DFT results

r2SCAN+rVV10 run on Re2PCl13 in P21/m finished: bulk modulus B0 = 12 GPa
r²SCAN run on Al4O5 in P-1 finished: heat of formation = -3.00 eV per atom
r²SCAN run on InCu5O4 in P2/c finished: theoretical E_gap = 0.43 eV
r2SCAN+rVV10 run on Ta2MnMgSe6 in P21/m finished: heat of formation = -1.00 eV per atom
r²SCAN run on LiCo3Ni4H2 in P-3m1 finished: heat of formation = -0.04 eV per atom
r²SCAN run on Hf2GeN4 in Pnma finished: heat of formation = -1.19 eV per atom
r²SCAN run on Hf2ZnCaN4 in P3m1 finished: magnetic moment per atom = 0.00 μB per atom
r2SCAN+rVV10 run on GeAs2S5 in P21/c finished: density = 3.24 g/cm³, formation energy ΔEcp relative to the most competing phases = 4 meV atom⁻¹, E_coh per atom = 3.45 eV per atom
r2SCAN+rVV10 run on MnS in P-3m1, (0001) surface finished: IP = 5.54 eV
r²SCAN run on Gd2IrO5 in P21/c (remark: the magnetic order is undecided) finished: maximum atomic magnetic moment μ_max = 6.84 Bohr magnetons, net magnetization = 0.12 T, magnitude of the spin polarization at the Fermi level = 100 %, E(lowest non-FM order) − E(FM) = -3 meV per magnetic atom
r²SCAN run on Cu4RhMn2 in Cmmm finished: density = 8.80 g/cm³, formation energy ΔEcp relative to the most competing phases = 53 meV atom⁻¹, E_coh per atom = 4.06 eV per atom, density of states at the Fermi level = 0.33 per eV per atom
r²SCAN run on Sr3ZrO5 in Pmc21 finished: heat of formation = -3.26 eV per atom